Calculated properties

At the r2SCAN meta-GGA level, Pd6PtIn [C2/m] shows a Re(ε) at 633 nm of -13 and an optical dielectric constant (imaginary part, 633 nm) of 19.